Task: estimate the the RPA on a reaction (on r2SCAN's orbitals) result for Ba2 P2 Zn1 (Ibam).
Answer: ΔE_rxn (RPA) for loss of Zn(s) 0.68 eV per Zn atom

Task: estimate the the RPA on a reaction (on r2SCAN's orbitals) result for Rh1 Zn1 (Pm-3m).
Answer: ΔE_rxn (RPA) for loss of Zn(s) 0.84 eV per Zn atom